DFT results

[r2SCAN] Ti2VRu3 (P4/mmm): bare conduction-electron plasma energy Ep = 3.44 eV, lowest-energy plasmon = 10.92 eV, solar-weighted absorptance of an optically thick sample = 40 %, daylight transmittance of a 10 nm film = 8 %, average imaginary part of the interband relative permittivity (800–2500 nm) = 37
[r2SCAN] Y2IrPd3Ga4 (P-4m2): bare conduction-electron plasma energy Ep = 4.79 eV, lowest bare plasma energy over all polarisations = 4.05 eV, lowest-energy plasmon = 13.83 eV, −ε1/ε2 at 633 nm = 0.51, solar-weighted absorptance of an optically thick sample = 36 %, daylight transmittance of a 10 nm film = 34 %
[r2SCAN] MnPdCu6 (P-6m2): bare conduction-electron plasma energy Ep = 5.82 eV, lowest bare plasma energy over all polarisations = 5.19 eV, −ε1/ε2 at 633 nm = 0.34, solar-weighted absorptance of an optically thick sample = 31 %, daylight transmittance of a 10 nm film = 24 %, spectral width of the hyperbolic regime = 0.00 eV
[r2SCAN] IrBe5 (F-43m): bare conduction-electron plasma energy Ep = 5.99 eV, lowest-energy plasmon = 1.94 eV, width of the transparency window above the plasmon = 0.00 eV, solar-weighted absorptance of an optically thick sample = 44 %, daylight transmittance of a 10 nm film = 59 %, average imaginary part of the interband relative permittivity (800–2500 nm) = 17
[r2SCAN] HfZrAg6 (Pmm2): bare conduction-electron plasma energy Ep = 3.90 eV, lowest bare plasma energy over all polarisations = 3.31 eV, lowest-energy plasmon = 10.43 eV, −ε1/ε2 at 633 nm = 0.01, solar-weighted absorptance of an optically thick sample = 43 %, daylight transmittance of a 10 nm film = 28 %
[r2SCAN] Ta2Nb3W2 (C2/m): bare conduction-electron plasma energy Ep = 6.38 eV, lowest bare plasma energy over all polarisations = 6.02 eV, lowest-energy plasmon = 14.22 eV, −ε1/ε2 at 633 nm = 0.08, solar-weighted absorptance of an optically thick sample = 34 %, daylight transmittance of a 10 nm film = 21 %
[r2SCAN] Ba4SrB3N6 (Im-3m): bare conduction-electron plasma energy Ep = 1.78 eV, lowest-energy plasmon = 1.25 eV, width of the transparency window above the plasmon = 0.57 eV, solar-weighted absorptance of an optically thick sample = 77 %, daylight transmittance of a 10 nm film = 90 %, average imaginary part of the interband relative permittivity (800–2500 nm) = 4.4
[r2SCAN] Sr2Pt6AlB (R-3m): bare conduction-electron plasma energy Ep = 3.63 eV, lowest bare plasma energy over all polarisations = 2.69 eV, lowest-energy plasmon = 12.64 eV, −ε1/ε2 at 633 nm = 0.02, solar-weighted absorptance of an optically thick sample = 46 %, daylight transmittance of a 10 nm film = 25 %
[r2SCAN] Ta4NbRh5 (P4/mmm): bare conduction-electron plasma energy Ep = 7.11 eV, lowest bare plasma energy over all polarisations = 6.83 eV, lowest-energy plasmon = 10.19 eV, solar-weighted absorptance of an optically thick sample = 35 %, daylight transmittance of a 10 nm film = 14 %, spectral width of the hyperbolic regime = 0.00 eV
[r2SCAN] Y4RhPd3 (Pmm2): bare conduction-electron plasma energy Ep = 4.12 eV, lowest bare plasma energy over all polarisations = 2.95 eV, lowest-energy plasmon = 11.23 eV, −ε1/ε2 at 633 nm = 0.08, solar-weighted absorptance of an optically thick sample = 44 %, daylight transmittance of a 10 nm film = 28 %
[r2SCAN] Pd2Pt3Cu2 (C2/m): bare conduction-electron plasma energy Ep = 4.59 eV, lowest bare plasma energy over all polarisations = 3.41 eV, lowest-energy plasmon = 23.70 eV, −ε1/ε2 at 633 nm = 0.66, solar-weighted absorptance of an optically thick sample = 28 %, daylight transmittance of a 10 nm film = 21 %
[r2SCAN] YRh2Si2 (I4/mmm): bare conduction-electron plasma energy Ep = 4.32 eV, lowest bare plasma energy over all polarisations = 3.72 eV, −ε1/ε2 at 633 nm = 0.15, solar-weighted absorptance of an optically thick sample = 42 %, daylight transmittance of a 10 nm film = 30 %, average imaginary part of the interband relative permittivity (800–2500 nm) = 32
[r2SCAN] CaAg4Sn12 (Im-3): bare conduction-electron plasma energy Ep = 3.08 eV, lowest-energy plasmon = 12.34 eV, −ε1/ε2 at 633 nm = 0.86, solar-weighted absorptance of an optically thick sample = 27 %, daylight transmittance of a 10 nm film = 18 %, average imaginary part of the interband relative permittivity (800–2500 nm) = 77
[r2SCAN] Nb6IrGa (Pm-3): bare conduction-electron plasma energy Ep = 3.48 eV, lowest-energy plasmon = 22.04 eV, −ε1/ε2 at 633 nm = 0.33, solar-weighted absorptance of an optically thick sample = 33 %, daylight transmittance of a 10 nm film = 14 %, average imaginary part of the interband relative permittivity (800–2500 nm) = 63
[r2SCAN+rVV10] La4Y3ScTe8 (R-3m): bare conduction-electron plasma energy Ep = 4.66 eV, lowest bare plasma energy over all polarisations = 4.58 eV, lowest-energy plasmon = 15.14 eV, −ε1/ε2 at 633 nm = 0.25, solar-weighted absorptance of an optically thick sample = 49 %, daylight transmittance of a 10 nm film = 75 %
[r2SCAN] Fe2Co (Cmmm): bare conduction-electron plasma energy Ep = 6.60 eV, lowest bare plasma energy over all polarisations = 6.51 eV, lowest-energy plasmon = 7.01 eV, −ε1/ε2 at 633 nm = 0.15, solar-weighted absorptance of an optically thick sample = 36 %, daylight transmittance of a 10 nm film = 24 %
[r2SCAN] Pd6CuAl (P4/mmm): bare conduction-electron plasma energy Ep = 5.92 eV, −ε1/ε2 at 633 nm = 0.58, solar-weighted absorptance of an optically thick sample = 30 %, daylight transmittance of a 10 nm film = 25 %, spectral width of the hyperbolic regime = 0.00 eV, average imaginary part of the interband relative permittivity (800–2500 nm) = 39
[r2SCAN] CaY2Sc (R3m): bare conduction-electron plasma energy Ep = 1.91 eV, lowest bare plasma energy over all polarisations = 1.86 eV, lowest-energy plasmon = 11.31 eV, −ε1/ε2 at 633 nm = 0.30, solar-weighted absorptance of an optically thick sample = 43 %, daylight transmittance of a 10 nm film = 32 %
[r2SCAN] YNiPt (P-62m): bare conduction-electron plasma energy Ep = 2.99 eV, lowest bare plasma energy over all polarisations = 2.45 eV, lowest-energy plasmon = 11.86 eV, −ε1/ε2 at 633 nm = 0.05, solar-weighted absorptance of an optically thick sample = 40 %, daylight transmittance of a 10 nm film = 21 %
[r2SCAN] Zr3NiIr2ZnIn2 (Amm2): bare conduction-electron plasma energy Ep = 2.77 eV, lowest bare plasma energy over all polarisations = 1.79 eV, lowest-energy plasmon = 14.47 eV, solar-weighted absorptance of an optically thick sample = 44 %, daylight transmittance of a 10 nm film = 18 %, spectral width of the hyperbolic regime = 0.00 eV
[r2SCAN] YMgAgZn (F-43m): bare conduction-electron plasma energy Ep = 5.04 eV, lowest-energy plasmon = 11.91 eV, −ε1/ε2 at 633 nm = 0.52, solar-weighted absorptance of an optically thick sample = 40 %, daylight transmittance of a 10 nm film = 49 %, average imaginary part of the interband relative permittivity (800–2500 nm) = 31
[r2SCAN] V3MoB4 (Pmm2): bare conduction-electron plasma energy Ep = 4.70 eV, lowest bare plasma energy over all polarisations = 3.93 eV, −ε1/ε2 at 633 nm = 0.06, solar-weighted absorptance of an optically thick sample = 42 %, daylight transmittance of a 10 nm film = 24 %, spectral width of the hyperbolic regime = 0.00 eV
[r2SCAN] Th2Zn17-type Pr2Fe17 (R-3m): bare conduction-electron plasma energy Ep = 3.19 eV, lowest-energy plasmon = 8.53 eV, solar-weighted absorptance of an optically thick sample = 40 %, daylight transmittance of a 10 nm film = 22 %, spectral width of the hyperbolic regime = 0.00 eV, average imaginary part of the interband relative permittivity (800–2500 nm) = 43
[r2SCAN] Co4RhS8 (C2/m): bare conduction-electron plasma energy Ep = 1.94 eV, lowest bare plasma energy over all polarisations = 1.43 eV, lowest-energy plasmon = 22.51 eV, solar-weighted absorptance of an optically thick sample = 54 %, daylight transmittance of a 10 nm film = 29 %, spectral width of the hyperbolic regime = 0.00 eV
[r2SCAN] NbIr3 (Pm-3m): bare conduction-electron plasma energy Ep = 5.56 eV, lowest-energy plasmon = 13.64 eV, solar-weighted absorptance of an optically thick sample = 39 %, daylight transmittance of a 10 nm film = 8 %, average imaginary part of the interband relative permittivity (800–2500 nm) = 28
[r2SCAN] La2Ir3AuGe4 (P-4m2): bare conduction-electron plasma energy Ep = 3.98 eV, lowest bare plasma energy over all polarisations = 1.87 eV, lowest-energy plasmon = 15.47 eV, −ε1/ε2 at 633 nm = 0.18, solar-weighted absorptance of an optically thick sample = 42 %, daylight transmittance of a 10 nm film = 40 %
[r2SCAN] BaPt5Sn3 (Cmcm): bare conduction-electron plasma energy Ep = 3.10 eV, lowest bare plasma energy over all polarisations = 2.49 eV, lowest-energy plasmon = 11.85 eV, −ε1/ε2 at 633 nm = 0.16, solar-weighted absorptance of an optically thick sample = 42 %, daylight transmittance of a 10 nm film = 29 %
[r2SCAN+rVV10] ScTe2 (Immm): bare conduction-electron plasma energy Ep = 4.01 eV, lowest bare plasma energy over all polarisations = 1.03 eV, lowest-energy plasmon = 16.67 eV, solar-weighted absorptance of an optically thick sample = 55 %, daylight transmittance of a 10 nm film = 40 %, spectral width of the hyperbolic regime = 1.37 eV
[r2SCAN] Mg2Ag3Al (Cmmm): bare conduction-electron plasma energy Ep = 7.15 eV, lowest bare plasma energy over all polarisations = 6.90 eV, lowest-energy plasmon = 8.86 eV, −ε1/ε2 at 633 nm = 0.24, solar-weighted absorptance of an optically thick sample = 26 %, daylight transmittance of a 10 nm film = 15 %
[r2SCAN] Ba2Pt4AgSb3 (P-4m2): bare conduction-electron plasma energy Ep = 4.05 eV, lowest bare plasma energy over all polarisations = 3.15 eV, lowest-energy plasmon = 11.94 eV, solar-weighted absorptance of an optically thick sample = 48 %, daylight transmittance of a 10 nm film = 31 %, spectral width of the hyperbolic regime = 0.00 eV
[r2SCAN] Mg4PdAg2Au (R-3m): bare conduction-electron plasma energy Ep = 7.38 eV, lowest bare plasma energy over all polarisations = 6.74 eV, lowest-energy plasmon = 7.75 eV, −ε1/ε2 at 633 nm = 1.1, solar-weighted absorptance of an optically thick sample = 18 %, daylight transmittance of a 10 nm film = 27 %
[r2SCAN] La2Pt4AgSn3 (P-4m2): bare conduction-electron plasma energy Ep = 4.06 eV, lowest bare plasma energy over all polarisations = 2.80 eV, lowest-energy plasmon = 11.59 eV, solar-weighted absorptance of an optically thick sample = 44 %, daylight transmittance of a 10 nm film = 33 %, spectral width of the hyperbolic regime = 0.00 eV